trigonal MgHg2Zn3Se6 (space group P3m1) by PBEsol -> V/N 25 Å³/atom
orthorhombic RbCN (space group Pmmn) by AM05 -> V/N 27 Å³/atom